Simulation summary

clean TiN(100) slab, Ti atom (bonded to 4 Cl, and to N of the surface) of intact adsorbed TiCl4, 0.86 nm⁻² coverage / RPBE ΔSCF on r2SCAN+rVV10 geometries (remark: its lab check passed, but had no case like this; its calibration, in a metal, may not carry over; less sure for a transition metal in a compound) / binding energy E_b of the titanium 2p3/2 level with respect to the Fermi energy after calibration to one experimental line 454.83 eV